Calculations on Mg on the Hf site next to F on the O site in baddeleyite-type HfO$_2$ (charge 0, spin 1/2, on the O site with 3 Hf at a mean 2.08 Å, about C1 symmetry, nucleus: O with 1 Mg at 2.17 Å and 2 Hf at 2.17 to 2.23 Å, with the most spin) with HSE06 (remark: this charge is never the stable one) yield an isotropic hyperfine interaction with the oxygen-17 nucleus of -44.2 MHz, an anisotropic ¹⁷O hyperfine coupling constant b (A∥ = a + 2b) of -127 MHz, a ¹⁷O NQCC of -15.0 MHz, a nuclear quadrupole coupling asymmetry η of 0.08, a N↑ − N↓ in the atom's Voronoi cell of 0.862 electrons and a PAW-sphere s spin population of the atom of 0.012 electrons.